Calculated properties

* dissociation of adsorbed CH$_2$CH into adsorbed CH$_2$ and CH on the (101) surface of θ-CuAl$_2$, Al/Cu-terminated: optB88-vdW//rev-vdW-DF2 (remark: the same calculation in rev-vdW-DF2 missed its lab check; the barrier may be too low, as DFT didn't follow the whole path) activation barrier from the adsorbed reactant 1.36 eV
* ZrHfO$_4$ (Pc), defect pair of an O monovacancy and Ga on the Hf site (V$_{O}$–Ga$_{Hf}$), O position, neighbour shell 2 Hf + 1 Zr averaging 2.11 Å, spin moment 1 μB at q = +2, 0 μB at q = +1: DD-r2SCAN (remark: the host also self-traps holes; such values missed their lab check) vertical photoionization energy (hole release from charge +2) 2.44 eV
* In2O3 (Ia-3) with Sb on 1.56% of the In sites (4.8×10²⁰ cm⁻³), periodic array of neutral dopants, site beside 6 O, at the undoped r2SCAN lattice, no spin-orbit coupling: LAK on r2SCAN geometries (remark: not checked against measurements) band velocity relative to the undoped band's (corrected for the array's band folding, at the Fermi surface) 1.02, spectral weight kept by the unfolded band (at the Fermi surface) 93 %, share of the band on Sb (at the Fermi surface) 2.6 %, share of the band on the replaced atom before doping (at the Fermi surface) 0.9 %
* ZnTe, H on the Te site (H$_{Te}$), charge state +1, off-site H (interstitial–vacancy-like), free-carrier scattering neglected, defect concentration 1×10²⁰ cm⁻³: r2SCAN + T-matrix and Boltzmann transport (remark: this method missed its lab check on dopants that give free carriers; the defect's scattering is probably a little low) lattice thermal conductivity at 200 K 9.21 W/(m K), lattice thermal conductivity at 400 K 5.98 W/(m K), lattice thermal conductivity at 600 K 4.44 W/(m K)
* gas-phase dissociative ionization e⁻ + HfEt(NMe2)3 → HfEt(NMe2)2 + NMe2⁺ (rearranged) + 2 e⁻: ωB97M-V//ωB97X-D3(BJ) (remark: not checked against measurements) thermochemical threshold energy at 0 K 10.03 eV
* cyclo-CH$_2$CH$_2$CH$_2$CHCH adsorption structure on HfN(100) with Hf/N surface termination: rev-vdW-DF2 shortest bond from adsorbate C to surface Hf 2.31 Å, longest C-C bond length within the adsorbate 1.60 Å
* reaction Al(CH3CH(CH2)CH3)3* → Al(CH3CH(CH2)CH3)2* + CH3CH(CH2)CH3* on Al-terminated RuAl(100) precovered with 1.9 tmm per nm², 1.61 nm² cell, tmm: trimethylenemethane: r2SCAN+rVV10//rev-vdW-DF2 (remark: the same calculation in rev-vdW-DF2 missed its lab check on clean surfaces' barriers; the clean surface was searched harder than the layer; it binds differently on the clean surface) energy of the transition state less that on the clean surface, both relative to the gas 0.80 eV
* the aqueous equilibrium [Rh(H2O)6]³⁺ + C2H3O2⁻ ⇌ [Rh(C2H3O2)(H2O)5]²⁺ + H2O, ligand, in any protonation state: acetate: r2SCAN-D4/SMD//B3LYP-D4 with no outer waters (remark: the same calculation in ωB97M-V/SMD missed its lab check; the method's mean absolute error on like measurements is 10.1 log units) log10 of the binding constant at 25 °C 19.8
* hydroxylated wurtzite ZnO(0001), with 5.6 bridging OH per nm², C atom (bonded to 3 H and N; C-N 1.45 Å; one of 4 alike) of intact adsorbed HfCp(NMe2)3, coverage 0.92 per nm²: PBEsol ΔSCF on r2SCAN+rVV10 geometries (remark: its lab check passed, but had no case like this; the slab has an unscreened polarization field; partly dissociated, with a bond stretched by over 18%; the slab's own field lowers the top's lines by roughly 0.2 eV against the substrate's; a bond of the surface opens) core-level C 1s binding energy (from the vacuum level of the adsorbate-free surface, calibrated to one measured line) 288.00 eV
* a-In-Ga-O (cation ratio In:Ga = 2:1), O atom (neighbours In at 2.17 Å (which has 5 O), In at 2.18 Å (6 O), In at 2.18 Å (5 O), In at 2.29 Å (6 O)), melt-quench model no. 7, without defects: r2SCAN ΔSCF (remark: not checked against measurements; a learned potential made the glass) core-level O 1s binding-energy shift (relative to its element's mean in the defect-free film) 0.25 eV
* GaP (F-43m), recoiling P atom, bonded to 4 Ga, 144-atom cell at 0 K, kicked about 3° off [111], 68° from pointing at a bonded neighbour, on a line that passes 2.0 Å from the Ga atom 4.0 Å ahead, one trajectory after a recoil of 11.9 eV: RPBE on r2SCAN geometries (remark: not checked against measurements) potential energy over the perfect crystal's (at the trajectory's highest frame) 9.65 eV
* amorphous In$_2$O$_3$, O atom (bonded to 3 In; 3.17 Å from the defect) at interstitial H (charge -1; as a hydroxyl; nearest metals In at 2.6 Å, In at 2.7 Å, In at 2.7 Å, In at 2.9 Å and In at 2.9 Å): DFT-r2SCAN (remark: not checked against measurements; a learned potential made the glass; metals trap two of the electrons, and in HSE06 such forms are almost never as stable as charge +1; includes a lasting rearrangement of the glass; without the cell's charged background, about 0.2 eV higher per unit of positive charge; with the core hole its sign may differ) initial-state O 1s binding-energy shift (relative to its element's mean in the defect-free film) -0.47 eV, initial-state O 1s binding-energy shift (relative to the same atom without the defect) -0.20 eV
* gaseous Ir(SiCl3)Cl2: PW6B95-D3(BJ)//ωB97X-D3(BJ) (remark: strong spin-orbit coupling is left out) energy of the singlet relative to the triplet 15.9 kJ/mol
* amorphous InGaZnO4 with 6.9 OH per nm², band of the antisymmetric W-F stretch of F bonded to W (mixed with the W-O stretch of OH bonded to Ga and W; the lower in wavenumber of 2 such; one mode per cell) at the reacting site after the step O-WF5* + H2O → O-WF4(OH)* + HF (earlier: WF6 binds at O-H and loses F as HF), 1.2 nm² cell: DFT-PBEsol (remark: such values missed their lab check in r2SCAN+rVV10; one small patch, and a learned potential made the glass; the product may have lower forms) harmonic wavenumber 462 cm-1
* 3C-SiC (F-43m), interstitial Mo, in the lowest form on its migration path: DFT-HSE06 (remark: not checked against measurements) lowest principal value of the elastic dipole (positive if it expands the crystal) (charge +1, Fermi level at the valence band top) 22.0 eV, middle principal value of the elastic dipole (positive if it expands the crystal) (charge +1, Fermi level at the valence band top) 23.6 eV, highest principal value of the elastic dipole (positive if it expands the crystal) (charge +1, Fermi level at the valence band top) 30.8 eV
* extra Ni atom in OSG (SiCOH) with a CH3:Si ratio of 1:3, total charge 0, sample mean over the set of cells: DD-PBE0 on r2SCAN geometries (remark: not checked against measurements; the glass is a bond-switching model; an electronic state is unsure) barrier to migrate 10 Å from its lowest site 1.21 eV
* a 5-layer stack of H-MoTe2 in AbA BcB CaC BcB AbA stacking, sites lettered from the bottom, anions in capitals: DFT (LDA) (remark: not checked against measurements) mean electrostatic potential at layer 2's atoms minus layer 1's (from the bottom) -54.7 mV, mean electrostatic potential at layer 3's atoms minus layer 2's (from the bottom) -63.4 mV, mean electrostatic potential at layer 4's atoms minus layer 3's (from the bottom) 63.4 mV, mean electrostatic potential at layer 5's atoms minus layer 4's (from the bottom) 54.7 mV
* α-cristobalite SiO2(101) with 4.9 single silanols per nm², band of the Si-O stretch of OH bonded to Si (2 modes per cell) at the reacting site before the step O-Ru(C5H5)* + H2O → O-Ru(OH)* + CpH (earlier: RuCp2 binds at O-H and loses Cp as CpH), 1.6 nm² cell: rev-vdW-DF2 mean length of the stretching bonds 1.641 Å
* gas-phase oxidative addition Rh(hfac)(CO) + N2H4 → Rh(hfac)(NH2)2(CO), hfac: hexafluoroacetylacetonate: ωB97X-D3(BJ) Hirshfeld charge on the Rh in the first reactant 0.31 e, N-N distance (reacting bond in the second reactant) 1.42 Å, N-N Mayer bond order (reacting bond in the second reactant) 1.08, Hirshfeld charge on the N at the reaction site in the second reactant -0.23 e
* surface-hydroxylated anatase TiO$_2$(001) (4.7 OH_t/nm²), C atom (bonded to H and 2 C; one of 3 alike) of intact adsorbed pyridine, surface concentration Γ = 0.78 nm⁻²: HSE06 ΔSCF on r2SCAN+rVV10 geometries (remark: not checked against measurements; the real surface's full reconstruction is left out) core-level C 1s binding-energy shift (relative to C bonded to H and 2 C in gaseous pyridine, a mean over 3 such atoms) -0.12 eV
* the first transition state in the aqueous cleavage of the Si-O bond of SiF3-OSi(OH)3 (a cluster model of SiO2) by HF, 1 further explicit water, etchant at 1 mol/L, associative path; at this point: Si-F forms and H transfer: ωB97M-V/SMD//B3LYP-D4 Si-O Wiberg bond order (bond to the leaving group) 0.74, intrinsic atomic orbital charge on the central Si 2.10 e, intrinsic atomic orbital charge on the leaving O -1.02 e, Si-F Wiberg bond order (forming bond) 0.21
* homogeneous gas-phase protolytic reaction between Ta(CH$_3$)$_3$ClF and HF producing Ta(CH$_3$)$_3$F$_2$ and HCl: r2SCAN-D4//ωB97X-D3(BJ) (remark: the same calculation in ωB97M-V missed its lab check on transition metals' reaction enthalpies) reaction enthalpy at 298 K -38.6 kJ/mol
* polar o-HfO$_2$ co-doped with cation-site Al (3.12%) and anion-site H (1.56%), unstressed, a single quasi-random Hf$_{31}$AlO$_{63}$H supercell, uniform P reversal in which polar and spacer layers trade places: DFT (LDA) (remark: not checked against measurements) energy of the reversed state relative to the start, with the dopants left in place 17.8 meV per formula unit, spontaneous polarization (half the charge switched along c) 54.5 μC/cm²
* the gas-phase dissociative ionization e⁻ + VHEt3 → VEt3 + H⁺ + 2 e⁻: CCSD(T)//ωB97X-D3(BJ) (remark: not checked against measurements; some of this molecule's thresholds have a large triples correction) thermochemical threshold energy at 0 K 15.87 eV
* Zn$_7$MgSe$_8$ (F$\bar{4}$3m), Cu interstitial (Cu$_{i}$), ordered phase of the alloy: DD-RSH-CAM (remark: a lower state may be missing; this method missed its lab check) highest stable charge 1 e, lowest stable charge 0.00 e
* a-GeSe, one H2 molecule, at one cell's bottleneck, in a ring of 9 Ge and 4 Se atoms, centred 1.87 Å from the nearest atom of the undisturbed glass, closest contact H to Se 2.27 Å, at the transition state: r2SCAN+rVV10 (remark: a learned potential made the glass) harmonic wavenumber of the guest with the glass held still (highest mode) 4030 cm-1, harmonic wavenumber of the guest with the glass held still (2nd highest mode) 710 cm-1, harmonic wavenumber of the guest with the glass held still (3rd highest mode) 490 cm-1, harmonic wavenumber of the guest with the glass held still (4th highest mode) 450 cm-1, harmonic wavenumber of the guest with the glass held still (5th highest mode) 330 cm-1
* fluorite CoSi$_2$ Σ3 (112)[1$\bar{1}$0] symmetric tilt grain boundary with Mn replacing Co, GB solute coverage = 0.96 atoms nm⁻²: DFT-r2SCAN (remark: not checked against measurements) segregation energy from the same sort of site in bulk CoSi2 (negative if bound) (most stable site) -0.72 eV
* gaseous InCl2(AsH3), name: (arsine)dichloroindium: G0W0@ωB97X-D3(BJ)//ωB97X-D3(BJ) (remark: not checked against measurements) binding energy of occupied level 7 (counted from the highest, with levels of like energy grouped) 11.9 eV, binding energy of occupied level 8 (counted from the highest, with levels of like energy grouped) 12.0 eV, binding energy of occupied level 9 (counted from the highest, with levels of like energy grouped) 14.1 eV, binding energy of occupied level 10 (counted from the highest, with levels of like energy grouped) 14.5 eV, binding energy of occupied level 11 (counted from the highest, with levels of like energy grouped) 14.5 eV, binding energy of occupied level 12 (counted from the highest, with levels of like energy grouped) 14.6 eV
* the reactant complex of the gas-phase oxidative addition Mo(C6H6)(CO)2 + Si2H6 → Mo(C6H6)(SiH3)2(CO)2, singlet: ωB97M-V//ωB97X-D3(BJ) (remark: not checked against measurements) enthalpy at 298 K relative to the separated reactants -135.3 kJ/mol
* reaction Ir(EtCp)(chd)* → Ir(chd)* + (EtCp)* on Ir(111) precovered with 7.4 O per nm², 1.61 nm² cell, chd: 1,3-cyclohexadiene: rev-vdW-DF2 (remark: this method missed its lab check on clean surfaces' barriers; only an estimate, as no saddle converged; it binds differently on the clean surface; the clean surface's value is doubtful) energy of the transition state less that on the clean surface, both relative to the gas 0.35 eV
* amorphous HfO2 with 6.7 OH per nm², then modified (added HCl: 0.8 per nm²), recoil ejection of H2O from the surface, kick along the outward normal to the group H2O as a whole, which has 1 O-Hf bond to the surface and whose O lies 0.73 Å below the highest atom, 1.19 nm² cell at 0 K: r2SCAN molecular dynamics (remark: not checked against measurements; may be off, as the trajectory didn't conserve energy well; a learned potential made the glass) outward kinetic energy left to the H2O once it has escaped (estimated after a recoil of 1.911 eV) 0.03 eV
* dissociation of adsorbed H$_2$O$_2$ into 2 adsorbed OH on Rh(111) at a Cl precoverage of 6.0 nm⁻², slab cell with a surface area of 1.01 nm²: rev-vdW-DF2 (remark: this method missed its lab check on clean surfaces' barriers; an adsorbed state may be short-lived; the saddle has no imaginary mode on a rigid slab; the saddle is mainly another motion than the bond's breaking) activation barrier from the adsorbed reactant 0.09 eV